Calculated properties

When C6Cl6 (P21/c) (+1% biaxial strain in the (100) plane, other dimensions held) is calculated with HSE06+D3, the calculated band gap is 4.7 eV.
When MgAg2ZrSe4 (I-4, #82) ((001) in-plane biaxial strain of +2.4%) is calculated with M06-SX, the calculated band gap is 2.9 eV.
We ran BLYP on Nb2VSi2 (P4/mbm, #127) and found that its calculated band gap is 0.0 eV.
When tungsten(V) oxide (C2/c, #15) ((001) in-plane biaxial strain of -3%) is calculated with AM05, the calculated band gap is 0.0 eV.
When CBrN (R3m) is calculated with HISS+SOC, the calculated band gap is 7.4 eV.
We ran mBEEF on CaMgPd2Si2 (P-3m1, #164) and found that its calculated band gap is 0.0 eV.
When Pb4SnSe3Te2 (I4mm, #107) ((001) in-plane biaxial strain of +2%) is calculated with sX-LDA, the calculated band gap is 0.6 eV.
We ran LDA on cubic spinel cadmium indium oxide (at p = 4 GPa) and found that its calculated band gap is 1.0 eV.
We ran DD-PBE0 on HfTeHI (R3m, #160) and found that its calculated band gap is 2.0 eV.
When SiI3 (R-3) is calculated with HSE06+D3, the calculated band gap is 4.0 eV.
When silicon(IV) fluoride (C2/c, #15) is calculated with HSE06+D3, the calculated band gap is 10.3 eV.
We ran r2SCAN on WRu3 (Imm2, #44) ([001] axis strained uniaxially by -3%) and found that its calculated band gap is 0.0 eV.
We ran r2SCAN on Sr6SSe3Te2 (C2/m, #12) (remark: doubtful: two programs disagree under PBEsol) and found that its calculated band gap is 2.3 eV.
We ran r2SCAN on HfZr2S3Se3 (R3) (-0.5% uniaxial strain along [11-20]) and found that its calculated band gap is 0.9 eV.
When Ti5Ir3 (Im-3m) is calculated with HSE06, the calculated band gap is 0.0 eV.
We ran TASK on Zr4TiMg5 (P4/mmm, #123) and found that its calculated band gap is 0.0 eV.
When Ta8Nb3 (C2/m, #12) ((001) in-plane biaxial strain of -3%) is calculated with vdW-DF-cx, the calculated band gap is 0.0 eV.
We ran M11 on BaLaAlS4 (P21/m, #11) and found that its calculated band gap is 7.4 eV.
We ran WC on NbCrMo4 (Cmmm, #65) and found that its calculated band gap is 0.0 eV.
We ran PBEsol+SOC on Ti2MoSi2 (P4/mbm, #127) (at the lattice parameters of V2MoSi2) and found that its calculated band gap is 0.0 eV.
When Cs2NaLaBr2Cl4 (I4/mmm, #139) is calculated with HSE06+D3(BJ), the calculated band gap is 6.1 eV.
We ran DD-PBE0 on C20H28Se4 (P-1) (on the lattice of C20H28S4) and found that its calculated band gap is 2.9 eV.
We ran DD-r2SCANH on strontium dioxide (Pnma, #62) (at p = 10 GPa) and found that its calculated band gap is 7.5 eV.
We ran BLYP on Ge6Se5Te (C2/m) (at 2 GPa) and found that its calculated band gap is 0.5 eV.